zinc-blende CdTe (F-43m), Ag on Cd's site next to interstitial H, charge 0, C3v symmetry, local vibrational mode: the highest of 2, mainly a stretch of Te-H | RPBE at r2SCAN's lattice | harmonic mode frequency ω (64-site supercell, Brillouin zone sampled at one point) 1727 cm⁻¹
amorphous ternary oxide containing indium and gallium in a mole ratio of 1 to 5, O atom (bonded to 2 Ga at 1.81 to 1.83 Å) (the higher in coupling of 2 such), quenched, defect-free, sample ID 6 | r2SCAN with semicore states (remark: such values missed their lab check; a learned potential made the glass) | ¹⁷O NMR quadrupolar coupling parameter C_Q 5.64 MHz